Relaxed structures from a DFT study of Sb substituting for Si at the coincidence interface of Si-terminated NiSi2(111) with Ti-terminated TiN(111)

They can include metastable forms and reference structures, such as a clean host or a free molecule. Learned potentials proposed many of the starting structures, and made any amorphous part.

A periodic cell (N36Ni35SbSi69Ti48), relaxed in r2SCAN with the first 45 atoms held:
189
Lattice="9.52 3.2978 0 -7.616 6.5957 0 0 0 25.4853" pbc="T T T"
N 3.16 1.16 19.832
N 0.298 1.735 19.925
N 5.089 3.35 19.925
N -3.524 4.99 19.925
N -2.553 2.259 19.969
N 7.909 2.808 19.999
N 2.236 3.923 19.963
N -0.642 4.45 19.999
N -6.387 5.575 19.963
N 4.115 6.116 19.999
N 1.256 6.656 20.042
N -1.602 7.174 19.963
Ti 4.713 1.685 20.968
Ti 1.928 2.243 20.968
Ti -4.779 6.147 20.968
Ti -0.06 0.109 21.111
Ti 3.859 4.474 21.111
Ti -1.936 5.493 21.111
Ti -0.968 2.774 21.222
Ti -3.791 3.374 21.222
Ti 6.621 3.927 21.222
Ti 0.981 4.978 21.207
Ti 2.846 7.258 21.207
Ti -0.061 7.733 21.207
Si 1.123 2.339 23.24
Si 5.199 2.334 23.24
Si -4.46 5.403 23.24
Si 2.999 5.609 23.225
Si -0.523 5.67 23.225
Si 1.291 8.69 23.225
Si -2.553 2.259 23.274
Ni 3.16 1.16 23.7
Ni -0.689 1.115 23.899
Ni -2.493 4.446 23.899
Ni 5.044 4.515 23.899
Ni 1.221 4.475 24.158
Ni 3.162 7.718 24.158
Ni -0.617 7.777 24.158
Si -0.659 3.339 24.746
Si 3.171 3.349 24.654
Si 6.956 3.378 24.746
Si -6.358 6.672 24.654
Si -2.567 6.651 24.654
Si 5.086 6.657 24.746
Si 1.256 6.656 24.872
Si 3.159 1.16 0.641
Si -0.654 1.154 0.748
Si -2.545 4.457 0.747
Si 5.06 4.466 0.747
Si 1.255 4.463 0.9
Si -0.645 7.753 0.9
Si 3.154 7.754 0.9
Ni 3.197 3.333 1.542
Ni -2.594 6.636 1.542
Ni -6.358 6.702 1.543
Ni -0.674 3.333 1.587
Ni 6.957 3.393 1.589
Ni 5.097 6.648 1.587
Ni 1.255 6.657 1.692
Si 5.071 2.238 2.336
Si 1.269 2.277 2.336
Si -0.671 5.546 2.349
Si 3.18 5.542 2.349
Si -4.479 5.56 2.337
Si 1.258 8.88 2.349
Si -2.553 2.26 2.395
Si -0.657 3.348 3.909
Si 3.191 3.345 3.878
Si 6.963 3.37 3.91
Si -2.58 6.635 3.879
Si -6.365 6.691 3.88
Si 5.076 6.654 3.909
Si 1.255 6.656 3.958
Ni 5.089 2.22 4.662
Ni -2.554 2.26 4.734
Ni 1.276 2.301 4.662
Ni -0.661 5.549 4.663
Ni -4.503 5.554 4.662
Ni 3.172 5.55 4.663
Ni 1.254 8.869 4.663
Si -0.613 1.167 5.427
Si 3.159 1.16 5.449
Si 5.051 4.423 5.428
Si -2.577 4.486 5.428
Si 1.26 4.48 5.472
Si -0.632 7.74 5.471
Si 3.138 7.749 5.472
Si 5.059 2.219 7.005
Si -2.554 2.26 7.03
Si 1.291 2.278 7.005
Si -4.491 5.581 7.006
Si -0.649 5.57 7.001
Si 3.148 5.551 7.001
Si 1.265 8.849 7.002
Ni -0.589 1.14 7.709
Ni 3.158 1.161 7.737
Ni 5.014 4.416 7.71
Ni -2.564 4.522 7.711
Ni 1.274 4.497 7.803
Ni -0.626 7.721 7.802
Ni 3.117 7.753 7.803
Si -0.654 3.356 8.412
Si 6.966 3.365 8.411
Si 5.069 6.654 8.411
Si 3.113 3.259 8.701
Si -6.253 6.668 8.7
Si -2.618 6.746 8.701
Si 1.255 6.657 8.675
Si -0.539 1.105 10.005
Si 4.959 4.39 10.006
Si -2.562 4.582 10.007
Si 1.288 4.491 10.163
Si -0.638 7.711 10.163
Si 3.113 7.769 10.163
Ni 7.012 3.342 10.619
Ni -0.657 3.408 10.62
Ni 5.024 6.626 10.618
Ni 3.087 3.397 11.092
Ni -6.359 6.576 11.091
Ni -2.485 6.7 11.092
Ni 1.255 6.657 11.071
Sb -2.554 2.261 11.688
Si 0.926 2.258 11.68
Si 5.225 2.546 11.68
Si -4.293 5.274 11.679
Si -0.63 5.474 11.667
Si 3.224 5.617 11.669
Si 1.172 8.882 11.667
Si 3.158 1.16 11.773
Ti 0.973 5.046 13.733
Ti 2.791 7.22 13.735
Ti 0 7.706 13.732
Ti 0.006 0.083 13.827
Ti -0.904 2.861 13.769
Ti -3.898 3.387 13.768
Ti 6.662 3.829 13.769
Ti 3.801 4.431 13.828
Ti -1.946 5.565 13.826
Ti 4.732 1.661 13.894
Ti 1.941 2.274 13.893
Ti -4.811 6.145 13.893
N -1.282 1.18 14.933
N -2.254 3.901 14.933
N 5.396 4.996 14.934
N 1.554 0.642 15.026
N 6.354 2.228 14.977
N 3.512 2.81 15.027
N 0.637 3.393 14.977
N -5.13 4.456 14.977
N 2.537 5.576 14.968
N -0.322 6.087 14.967
N -3.205 6.625 15.026
N 1.549 8.307 14.967
Ti 3.159 1.161 16.224
Ti 0.285 1.72 16.198
Ti -2.553 2.26 16.16
Ti 7.913 2.81 16.18
Ti 5.08 3.369 16.199
Ti 2.21 3.924 16.203
Ti -0.647 4.453 16.181
Ti -3.505 4.987 16.198
Ti -6.375 5.553 16.203
Ti 4.114 6.111 16.181
Ti 1.255 6.657 16.197
Ti -1.589 7.197 16.202
N -0.039 0.058 17.463
N 4.768 1.712 17.457
N 1.878 2.277 17.456
N -0.977 2.813 17.466
N -3.82 3.348 17.465
N 6.658 3.916 17.466
N 3.803 4.481 17.463
N 0.941 5.019 17.47
N -1.902 5.537 17.463
N -4.783 6.087 17.457
N 2.831 7.204 17.47
N -0.006 7.747 17.47
Ti 1.555 0.607 18.691
Ti -1.286 1.158 18.747
Ti 6.363 2.259 18.738
Ti 3.483 2.826 18.691
Ti 0.607 3.385 18.738
Ti -2.232 3.906 18.748
Ti -5.107 4.432 18.738
Ti 5.38 5.011 18.748
Ti -3.175 6.643 18.691
Ti 2.52 5.567 18.771
Ti -0.32 6.106 18.771
Ti 1.567 8.296 18.772

A periodic cell (N36Ni35SbSi69Ti48), relaxed in r2SCAN with the first 45 atoms held:
189
Lattice="9.52 3.2978 0 -7.616 6.5957 0 0 0 25.4853" pbc="T T T"
N 3.16 1.16 19.832
N 0.298 1.735 19.925
N 5.089 3.35 19.925
N -3.524 4.99 19.925
N -2.553 2.259 19.969
N 7.909 2.808 19.999
N 2.236 3.923 19.963
N -0.642 4.45 19.999
N -6.387 5.575 19.963
N 4.115 6.116 19.999
N 1.256 6.656 20.042
N -1.602 7.174 19.963
Ti 4.713 1.685 20.968
Ti 1.928 2.243 20.968
Ti -4.779 6.147 20.968
Ti -0.06 0.109 21.111
Ti 3.859 4.474 21.111
Ti -1.936 5.493 21.111
Ti -0.968 2.774 21.222
Ti -3.791 3.374 21.222
Ti 6.621 3.927 21.222
Ti 0.981 4.978 21.207
Ti 2.846 7.258 21.207
Ti -0.061 7.733 21.207
Si 1.123 2.339 23.24
Si 5.199 2.334 23.24
Si -4.46 5.403 23.24
Si 2.999 5.609 23.225
Si -0.523 5.67 23.225
Si 1.291 8.69 23.225
Si -2.553 2.259 23.274
Ni 3.16 1.16 23.7
Ni -0.689 1.115 23.899
Ni -2.493 4.446 23.899
Ni 5.044 4.515 23.899
Ni 1.221 4.475 24.158
Ni 3.162 7.718 24.158
Ni -0.617 7.777 24.158
Si -0.659 3.339 24.746
Si 3.171 3.349 24.654
Si 6.956 3.378 24.746
Si -6.358 6.672 24.654
Si -2.567 6.651 24.654
Si 5.086 6.657 24.746
Si 1.256 6.656 24.872
Si 3.16 1.159 0.638
Si -0.652 1.153 0.749
Si -2.544 4.457 0.749
Si 5.061 4.465 0.749
Si 1.26 4.463 0.898
Si -0.645 7.749 0.898
Si 3.154 7.756 0.899
Ni 3.199 3.329 1.542
Ni -2.595 6.636 1.543
Ni -6.354 6.703 1.544
Ni -0.667 3.334 1.583
Ni 6.958 3.387 1.584
Ni 5.095 6.65 1.583
Ni 1.257 6.656 1.69
Si 5.073 2.236 2.34
Si 1.272 2.276 2.34
Si -0.671 5.547 2.341
Si 3.181 5.539 2.341
Si -4.477 5.56 2.34
Si 1.263 8.879 2.343
Si -2.55 2.258 2.371
Si 3.192 3.336 3.881
Si -0.65 3.352 3.902
Si 6.969 3.363 3.904
Si -2.582 6.638 3.881
Si -6.355 6.69 3.883
Si 5.074 6.652 3.903
Si 1.259 6.655 3.955
Ni 3.171 5.538 4.649
Ni -0.664 5.556 4.649
Ni 5.094 2.222 4.671
Ni -2.549 2.258 4.687
Ni 1.275 2.299 4.672
Ni -4.497 5.548 4.671
Ni 1.268 8.869 4.651
Si -0.622 1.166 5.413
Si 5.062 4.432 5.41
Si -2.566 4.472 5.412
Si 3.162 1.158 5.453
Si 1.252 4.484 5.465
Si -0.619 7.745 5.466
Si 3.142 7.735 5.466
Si 5.065 2.22 7.022
Si -2.549 2.257 6.985
Si 1.29 2.275 7.023
Si 3.141 5.534 6.991
Si -4.484 5.574 7.022
Si -0.652 5.585 6.99
Si 1.288 8.844 6.993
Ni -0.621 1.141 7.685
Ni 3.162 1.158 7.734
Ni 5.041 4.443 7.679
Ni -2.544 4.486 7.684
Ni 1.244 4.509 7.784
Ni -0.594 7.74 7.785
Ni 3.125 7.715 7.785
Si -0.638 3.338 8.449
Si 6.95 3.36 8.448
Si 5.082 6.67 8.444
Si 3.132 3.32 8.65
Si -6.308 6.647 8.654
Si -2.568 6.701 8.653
Si 1.258 6.656 8.74
Si -0.674 1.123 9.959
Si -2.506 4.445 9.959
Si 5.056 4.497 9.952
Si 1.235 4.475 10.162
Si 3.16 7.724 10.163
Si -0.619 7.763 10.165
Ni -0.694 3.309 10.679
Ni 6.954 3.422 10.679
Ni 5.135 6.633 10.673
Ni 3.169 3.619 10.944
Ni -2.334 6.519 10.949
Ni -6.578 6.53 10.954
Ni 1.262 6.656 11.138
Sb 3.165 1.166 11.545
Si -2.549 2.258 11.639
Si -0.588 5.365 11.698
Si 3.308 5.706 11.703
Si 1.063 8.902 11.699
Si 0.541 1.946 11.902
Si 5.153 3.043 11.903
Si -3.849 5.096 11.89
Ti -0.96 2.856 13.735
Ti 6.688 3.879 13.735
Ti 5.651 6.638 13.73
Ti -0.001 0.087 13.839
Ti 3.808 4.433 13.839
Ti 0.977 5.043 13.753
Ti -1.949 5.557 13.833
Ti 2.79 7.224 13.756
Ti -0.005 7.703 13.75
Ti 4.754 1.676 13.898
Ti 1.917 2.284 13.899
Ti -4.81 6.118 13.896
N -1.276 1.187 14.947
N -2.264 3.901 14.943
N 5.399 4.988 14.946
N 1.558 0.648 15.022
N 6.36 2.247 14.969
N 3.516 2.803 15.022
N 0.618 3.389 14.969
N -5.117 4.441 14.968
N 2.533 5.582 14.976
N -0.316 6.086 14.974
N -3.214 6.625 15.019
N 1.545 8.301 14.976
Ti 3.159 1.16 16.223
Ti 0.289 1.724 16.204
Ti -2.553 2.26 16.173
Ti 7.912 2.803 16.183
Ti 5.082 3.363 16.204
Ti 2.214 3.923 16.202
Ti -0.642 4.454 16.182
Ti -3.512 4.988 16.201
Ti -6.377 5.556 16.201
Ti 4.11 6.115 16.183
Ti 1.254 6.656 16.208
Ti -1.592 7.193 16.2
N -0.039 0.058 17.464
N 4.767 1.71 17.456
N 1.879 2.277 17.456
N -0.978 2.812 17.467
N -3.819 3.348 17.467
N 6.658 3.917 17.467
N 3.803 4.481 17.464
N 0.942 5.016 17.472
N -1.904 5.537 17.463
N -4.784 6.088 17.456
N 2.831 7.206 17.473
N -0.009 7.747 17.472
Ti 1.556 0.606 18.691
Ti -1.286 1.157 18.747
Ti 6.363 2.26 18.738
Ti 3.481 2.826 18.692
Ti 0.605 3.384 18.738
Ti -2.232 3.907 18.747
Ti -5.105 4.431 18.737
Ti 5.379 5.011 18.748
Ti -3.174 6.644 18.691
Ti 2.52 5.566 18.773
Ti -0.321 6.107 18.773
Ti 1.567 8.296 18.774

A periodic cell (N36Ni35SbSi69Ti48), relaxed in r2SCAN with the first 45 atoms held:
189
Lattice="9.52 3.2978 0 -7.616 6.5957 0 0 0 25.4853" pbc="T T T"
N 3.16 1.16 19.832
N 0.298 1.735 19.925
N 5.089 3.35 19.925
N -3.524 4.99 19.925
N -2.553 2.259 19.969
N 7.909 2.808 19.999
N 2.236 3.923 19.963
N -0.642 4.45 19.999
N -6.387 5.575 19.963
N 4.115 6.116 19.999
N 1.256 6.656 20.042
N -1.602 7.174 19.963
Ti 4.713 1.685 20.968
Ti 1.928 2.243 20.968
Ti -4.779 6.147 20.968
Ti -0.06 0.109 21.111
Ti 3.859 4.474 21.111
Ti -1.936 5.493 21.111
Ti -0.968 2.774 21.222
Ti -3.791 3.374 21.222
Ti 6.621 3.927 21.222
Ti 0.981 4.978 21.207
Ti 2.846 7.258 21.207
Ti -0.061 7.733 21.207
Si 1.123 2.339 23.24
Si 5.199 2.334 23.24
Si -4.46 5.403 23.24
Si 2.999 5.609 23.225
Si -0.523 5.67 23.225
Si 1.291 8.69 23.225
Si -2.553 2.259 23.274
Ni 3.16 1.16 23.7
Ni -0.689 1.115 23.899
Ni -2.493 4.446 23.899
Ni 5.044 4.515 23.899
Ni 1.221 4.475 24.158
Ni 3.162 7.718 24.158
Ni -0.617 7.777 24.158
Si -0.659 3.339 24.746
Si 3.171 3.349 24.654
Si 6.956 3.378 24.746
Si -6.358 6.672 24.654
Si -2.567 6.651 24.654
Si 5.086 6.657 24.746
Si 1.256 6.656 24.872
Si 3.156 1.15 0.639
Si -0.658 1.143 0.748
Si -2.548 4.448 0.747
Si 5.057 4.453 0.747
Si 1.251 4.45 0.899
Si -0.647 7.739 0.899
Si 3.151 7.739 0.899
Ni 3.191 3.32 1.54
Ni -2.596 6.626 1.542
Ni -6.361 6.687 1.534
Ni -0.68 3.32 1.587
Ni 6.954 3.376 1.588
Ni 5.096 6.633 1.586
Ni 1.254 6.639 1.693
Si 5.066 2.226 2.336
Si 1.264 2.258 2.329
Si -4.482 5.545 2.328
Si -0.676 5.531 2.347
Si 3.18 5.525 2.348
Si 1.257 8.864 2.343
Si -2.557 2.239 2.393
Si -0.668 3.319 3.909
Si 3.179 3.318 3.877
Si 6.958 3.338 3.909
Si -2.587 6.616 3.878
Si 5.074 6.624 3.906
Si -6.37 6.66 3.869
Si 1.252 6.624 3.958
Ni 1.26 2.263 4.649
Ni -4.507 5.527 4.648
Ni -2.56 2.219 4.732
Ni 5.074 2.201 4.664
Ni -0.672 5.523 4.661
Ni 3.174 5.519 4.663
Ni 1.255 8.836 4.654
Si -0.622 1.127 5.432
Si 3.146 1.128 5.44
Si -2.589 4.448 5.412
Si 1.254 4.443 5.446
Si 5.047 4.394 5.451
Si -0.64 7.718 5.45
Si 3.139 7.717 5.464
Si 1.274 2.224 6.993
Si 5.044 2.188 7.009
Si -4.501 5.541 6.993
Si -0.669 5.535 6.995
Si 3.148 5.505 7.001
Si 6.955 5.501 7.028
Si 1.269 8.805 6.993
Ni -0.604 1.078 7.722
Ni 3.141 1.117 7.725
Ni -2.586 4.461 7.685
Ni 1.26 4.445 7.755
Ni 5.013 4.381 7.754
Ni -0.636 7.701 7.763
Ni 3.127 7.707 7.792
Si -0.666 3.304 8.384
Si 6.959 3.324 8.458
Si 5.052 6.608 8.46
Si 1.245 6.614 8.619
Si -2.621 6.671 8.638
Si 3.134 3.216 8.692
Si -6.27 6.626 8.711
Si -0.589 1.027 10.041
Si -2.621 4.4 9.963
Si 1.305 4.367 10.069
Si 4.998 4.381 10.078
Si 3.17 7.717 10.146
Si -0.656 7.767 10.092
Ni -0.732 3.214 10.58
Ni 6.987 3.385 10.694
Ni 5.077 6.552 10.703
Ni -2.555 6.701 10.941
Ni 1.295 6.658 10.95
Ni 3.076 3.357 11.091
Ni -6.368 6.505 11.102
Si 6.955 5.516 11.63
Si 0.901 2.181 11.673
Si 5.213 2.486 11.666
Si -4.285 5.249 11.671
Sb -0.656 5.353 11.738
Si 3.21 5.579 11.662
Si 1.139 8.851 11.678
Si 3.144 1.124 11.773
Ti -0.933 2.861 13.683
Ti -3.867 3.368 13.693
Ti 6.675 3.857 13.696
Ti 2.805 7.233 13.72
Ti 0.014 0.086 13.817
Ti 3.8 4.433 13.827
Ti 0.006 7.729 13.787
Ti 4.724 1.676 13.907
Ti 1.931 2.285 13.885
Ti 1.002 5.048 13.852
Ti -1.979 5.583 13.933
Ti -4.819 6.14 13.89
N -1.284 1.184 14.9
N -2.254 3.896 14.93
N 5.402 5 14.902
N 1.553 0.649 15.023
N 6.356 2.25 14.969
N 3.508 2.815 15.029
N 0.618 3.391 14.974
N -5.115 4.446 14.959
N 2.561 5.588 14.989
N -0.321 6.095 15.006
N 1.559 8.312 14.974
N -3.231 6.646 15.053
Ti -2.551 2.263 16.133
Ti 3.152 1.166 16.23
Ti 0.28 1.732 16.184
Ti 7.912 2.819 16.175
Ti 5.087 3.375 16.189
Ti 2.218 3.923 16.214
Ti -0.647 4.452 16.202
Ti -3.518 4.987 16.206
Ti -6.378 5.556 16.198
Ti 4.12 6.117 16.172
Ti 1.256 6.665 16.219
Ti -1.588 7.204 16.221
N -0.038 0.062 17.458
N 4.765 1.721 17.46
N 1.871 2.279 17.459
N -0.98 2.81 17.464
N -3.816 3.346 17.463
N 6.659 3.921 17.459
N 3.807 4.485 17.463
N 0.943 5.02 17.479
N -1.906 5.539 17.471
N -4.786 6.089 17.459
N 2.838 7.208 17.473
N -0.004 7.756 17.477
Ti 1.554 0.608 18.69
Ti -1.286 1.159 18.741
Ti 6.363 2.262 18.739
Ti 3.482 2.829 18.692
Ti 0.606 3.385 18.741
Ti -2.232 3.905 18.747
Ti -5.106 4.433 18.738
Ti 5.381 5.012 18.743
Ti -3.176 6.645 18.693
Ti 2.522 5.568 18.773
Ti -0.32 6.108 18.779
Ti 1.568 8.299 18.773

A periodic cell (N36Ni35SbSi69Ti48), relaxed in r2SCAN with the first 45 atoms held:
189
Lattice="9.52 3.2978 0 -7.616 6.5957 0 0 0 25.4853" pbc="T T T"
N 3.16 1.16 19.832
N 0.298 1.735 19.925
N 5.089 3.35 19.925
N -3.524 4.99 19.925
N -2.553 2.259 19.969
N 7.909 2.808 19.999
N 2.236 3.923 19.963
N -0.642 4.45 19.999
N -6.387 5.575 19.963
N 4.115 6.116 19.999
N 1.256 6.656 20.042
N -1.602 7.174 19.963
Ti 4.713 1.685 20.968
Ti 1.928 2.243 20.968
Ti -4.779 6.147 20.968
Ti -0.06 0.109 21.111
Ti 3.859 4.474 21.111
Ti -1.936 5.493 21.111
Ti -0.968 2.774 21.222
Ti -3.791 3.374 21.222
Ti 6.621 3.927 21.222
Ti 0.981 4.978 21.207
Ti 2.846 7.258 21.207
Ti -0.061 7.733 21.207
Si 1.123 2.339 23.24
Si 5.199 2.334 23.24
Si -4.46 5.403 23.24
Si 2.999 5.609 23.225
Si -0.523 5.67 23.225
Si 1.291 8.69 23.225
Si -2.553 2.259 23.274
Ni 3.16 1.16 23.7
Ni -0.689 1.115 23.899
Ni -2.493 4.446 23.899
Ni 5.044 4.515 23.899
Ni 1.221 4.475 24.158
Ni 3.162 7.718 24.158
Ni -0.617 7.777 24.158
Si -0.659 3.339 24.746
Si 3.171 3.349 24.654
Si 6.956 3.378 24.746
Si -6.358 6.672 24.654
Si -2.567 6.651 24.654
Si 5.086 6.657 24.746
Si 1.256 6.656 24.872
Si 3.183 1.148 0.639
Si -0.627 1.14 0.748
Si -2.519 4.446 0.747
Si 5.087 4.454 0.746
Si 1.286 4.449 0.897
Si -0.616 7.738 0.901
Si 3.183 7.737 0.898
Ni 3.23 3.317 1.538
Ni -2.564 6.623 1.542
Ni -6.326 6.681 1.54
Ni -0.64 3.32 1.583
Ni 6.99 3.377 1.587
Ni 5.13 6.633 1.586
Ni 1.289 6.637 1.692
Si 5.108 2.221 2.337
Si 1.306 2.256 2.326
Si -4.441 5.541 2.339
Si -0.638 5.528 2.346
Si 3.218 5.523 2.346
Si 1.295 8.86 2.347
Si -2.513 2.242 2.388
Si -0.593 3.322 3.903
Si 3.252 3.312 3.875
Si 7.028 3.341 3.907
Si -2.521 6.608 3.879
Si 5.142 6.624 3.908
Si -6.301 6.652 3.876
Si 1.32 6.62 3.957
Ni 1.341 2.26 4.642
Ni -2.478 2.23 4.721
Ni 5.155 2.194 4.664
Ni -4.433 5.518 4.67
Ni -0.6 5.522 4.659
Ni 3.242 5.512 4.658
Ni 1.322 8.831 4.66
Si -0.541 1.13 5.419
Si 3.228 1.124 5.444
Si -2.501 4.447 5.435
Si 1.325 4.437 5.447
Si 5.133 4.398 5.425
Si -0.558 7.704 5.472
Si 3.209 7.708 5.469
Si -2.446 2.217 7.02
Si 1.38 2.217 6.989
Si 5.173 2.168 6.998
Si -4.391 5.523 7.018
Si -0.564 5.523 7.005
Si 3.254 5.499 6.993
Si 1.358 8.791 6.999
Ni -0.494 1.075 7.693
Ni 1.358 4.436 7.74
Ni 5.155 4.391 7.713
Ni -2.464 4.462 7.721
Ni -4.352 7.696 7.73
Ni -0.533 7.679 7.808
Ni 3.22 7.696 7.795
Si -0.589 3.276 8.448
Si 7.066 3.314 8.438
Si 5.172 6.608 8.439
Si 3.343 3.217 8.565
Si -6.165 6.613 8.691
Si 1.356 6.614 8.658
Si -2.513 6.661 8.69
Si -0.517 1.019 9.963
Si -2.443 4.452 10.04
Si 5.134 4.329 10.103
Si -0.513 7.637 10.158
Si 3.245 7.648 10.155
Sb 1.514 4.225 10.32
Ni 5.223 6.56 10.65
Ni -0.689 3.189 10.72
Ni 7.13 3.327 10.66
Ni -6.258 6.438 11.042
Ni -2.398 6.621 11.042
Ni 1.359 6.613 11.153
Ni 3.506 3.352 11.556
Si 7.003 5.467 11.641
Si 5.494 2.301 11.658
Si -4.173 5.236 11.688
Si -0.622 5.355 11.73
Si 1.263 8.841 11.686
Si 3.147 1.111 11.77
Si 3.508 5.688 11.805
Si 0.627 1.809 11.925
Ti -0.949 2.843 13.713
Ti 6.673 3.852 13.711
Ti 5.633 6.653 13.675
Ti -0.03 7.738 13.739
Ti 0.941 5.068 13.786
Ti -1.975 5.576 13.828
Ti 2.772 7.235 13.775
Ti 0.002 0.071 13.862
Ti 4.693 1.708 13.872
Ti 1.937 2.284 13.902
Ti 3.789 4.449 13.911
Ti -4.829 6.133 13.888
N -1.295 1.179 14.929
N -2.267 3.906 14.905
N 5.402 5.003 14.928
N 1.553 0.649 15.035
N 6.338 2.247 14.985
N 0.612 3.393 14.959
N -5.124 4.439 14.958
N 2.521 5.588 14.993
N -0.343 6.101 14.97
N -3.224 6.65 15.009
N 1.526 8.298 14.992
N 3.497 2.822 15.063
Ti -2.563 2.27 16.143
Ti 3.155 1.161 16.229
Ti 0.278 1.732 16.201
Ti 7.907 2.813 16.188
Ti 5.082 3.373 16.207
Ti 2.191 3.93 16.221
Ti -0.66 4.453 16.175
Ti -3.52 4.988 16.182
Ti -6.382 5.56 16.208
Ti 4.109 6.123 16.193
Ti 1.241 6.659 16.215
Ti -1.6 7.194 16.194
N -0.045 0.06 17.464
N 4.763 1.715 17.457
N 1.87 2.277 17.462
N -0.983 2.816 17.464
N -3.82 3.353 17.463
N 6.655 3.924 17.464
N 3.798 4.486 17.47
N 0.929 5.02 17.476
N -1.913 5.54 17.456
N -4.786 6.085 17.455
N 2.826 7.209 17.476
N -0.018 7.753 17.474
Ti 1.552 0.607 18.691
Ti -1.289 1.16 18.745
Ti 6.359 2.26 18.738
Ti 3.479 2.828 18.693
Ti 0.602 3.387 18.741
Ti -2.235 3.909 18.741
Ti -5.106 4.433 18.738
Ti 5.38 5.014 18.748
Ti -3.177 6.644 18.69
Ti 2.518 5.569 18.777
Ti -0.324 6.107 18.772
Ti 1.564 8.297 18.776
